Calculated properties

amorphous Ga-Zn oxide (Ga:Zn = 1:2), Zn atom (bonded to 4 O at 1.90 to 2.09 Å), defect-free, quenched sample 5; r2SCAN with semicore states (remark: such values missed their lab check; a learned potential made the glass); ⁶⁷Zn C_Q: 26.7 MHz
quartz (silica) (P3₂21, trigonal), germanium replacing silicon paired with the oxygen vacancy, net spin 1 μB at charge +1 and 0 μB at charge 0, in a metastable form at charge +1; HSE06 + one-dimensional multiphonon theory (remark: one charge is never the lowest (negative U); the carrier changes its orbital on the way; from an extrapolated curve; such values missed their lab check badly, and real capture can be far faster); direct nonradiative multiphonon hole capture cross section at T = 300 K, initial charge state 0: 7.5e-16 cm²; direct nonradiative multiphonon hole capture cross section at T = 150 K, initial charge state 0: 1e-15 cm²; direct nonradiative multiphonon hole capture cross section at T = 450 K, initial charge state 0: 6.5e-16 cm²; nonradiative hole capture coefficient at 300 K, direct multiphonon emission, for a centre initially in charge state 0: 4.3e-09 cm³/s; Ea(σp) near 300 K, q = 0 before capture: -0.01 eV